DFT results

- rhombohedral NbZr2HfN4 (11-20) surface (R3m), 6.4 Å film: r2SCAN+SOC calculated bandgap 0.00 eV
- triclinic Al5Ag4 (P-1): HSEsol calculated bandgap 0.00 eV
- monoclinic Mo5V4 (110) surface (C2/m), 11.2 Å film: HSE calculated bandgap 0.00 eV
- tetragonal Cu4Ni4Rh (I4/mmm): PBEsol+DMFT calculated bandgap 0.00 eV
- Ti3Ni (P4/mmm): r2SCAN+rVV10 calculated bandgap 0.00 eV
- Sc3NiZn2 (P4/mmm), (101) surface, 12.3 Å film: HISS calculated bandgap 0.00 eV
- trigonal ordered Cd0.5Hg0.5Te (11-20) surface (P3m1), 6.9 Å film: HSE03 calculated bandgap 1.93 eV
- YAg2In, (110) film, about 10 Å thick, with Cu for the outermost Ag: r²SCAN calculated bandgap 0.00 eV
- trigonal Ga2MoTa3C2 (11-20) surface (P3m1), 6.2 Å film: HISS+SOC calculated bandgap 0.00 eV
- monoclinic TiLi2KCsSe4 (P2): r2SCANh calculated bandgap 2.92 eV
- ZrTa2AlC4 (P1): LDA calculated bandgap 0.00 eV
- YFBr2 (Immm), sheet, 1 layer: r²SCAN calculated bandgap 4.27 eV
- trigonal ordered Sr0.25Ca0.75Cu (11-20) surface (P3m1), 8.3 Å film: HSE calculated bandgap 0.00 eV
- monoclinic MoWSTe3 (P21/m), free-standing 2D crystal, 1 layer: LDA calculated bandgap 1.16 eV
- monoclinic TaHf2SSe5 (Cm), free-standing 2D crystal, 1 layer: LDA calculated bandgap 0.00 eV
- rhombohedral ordered Cd0.75Zn0.25S (11-20) surface (R3m), 8.1 Å film: HSE calculated bandgap 2.80 eV
- AgCl (R3m), (11-20) surface, 8.4 Å film: HSE calculated bandgap 3.01 eV; vs experimental value: bulk AgCl (phase not stated): band gap 3.2 eV (50 K)
- tetragonal ZnNi5Sc4 (P4/mmm): HSEsol calculated bandgap 0.00 eV
- CsRbNa2SeS (Imm2): MS2 calculated bandgap 2.74 eV
- TiWNi2Si2 (P21/m), (010) surface, 7.2 Å film: HISS calculated bandgap 0.00 eV
- tetragonal OsK2RbO4 (100) surface (I-4m2), 15.8 Å film: r2SCAN+rVV10 calculated bandgap 0.00 eV
- tetragonal Ni6Fe6CoMn3 (I4mm): r²SCAN calculated bandgap 0.00 eV
- AgAu8, film with its surfaces parallel to the (110) planes, about 12 Å thick ({100} on the underlying cubic axes): HSE calculated bandgap 0.00 eV
- orthorhombic Cd3PbSSe3 (Pmm2): DD-r2SCANH calculated bandgap 1.81 eV
- rhombohedral BiKSSe (R3m): HSE calculated bandgap 1.91 eV
- chalcopyrite MgSiP2: r²SCAN calculated bandgap 1.62 eV; vs experimental value: band gap 2.03 eV (chalcopyrite, 298 K, pseudodirect, E perpendicular to c, photoconductivity)
- monoclinic VFrTe2 (C2/c): r²SCAN (remark: doubtful: the gap is so narrow that the bands may be crossed or inverted) calculated bandgap 0.14 eV
- trigonal Ni2Pd (10-10) surface (P-3m1), 4.5 Å film: r²SCAN calculated bandgap 0.00 eV
- monoclinic HfSn2F8 (C2/m): WC calculated bandgap 3.91 eV
- LaSeCl (Pnma), (100) surface, 18.8 Å film: HISS calculated bandgap 2.26 eV
- CaY2Te3, (010) film, about 9 Å thick: HSEsol calculated bandgap 0.00 eV
- orthorhombic CdK2O2 (010) surface (Pbcn), 12.3 Å film: HISS calculated bandgap 2.75 eV